Within DFT-HSE06, a (110)-oriented tetragonal Ti3Fe2Pd surface (P4/mmm) (6.1 Å thick film) is found to have an electron work function of 4.43 eV. Within DFT-HSE06, a neutral Al vacancy (VAl) (site 4 of 5) in trigonal GaAl5P2As4 (P3m1) (48-atom simulation cell, with respect to the elemental phases) (remark: doubtful: it includes the strain energy of another functional's geometry) is found to have an E_f of 5.39 eV. Within DFT-PBEsol, the (11-20) surface of MgCd2S2Te (P3m1) (6.4 Å film) is found to have an ionization potential (IP) of 5.60 eV. a (010)-oriented double perovskite Ca2FeOsO6 surface (11.0 Å thick film) was studied in DFT-PBEsol (remark: doubtful), where its magnetic moment per atom equals 0.20 μB/atom.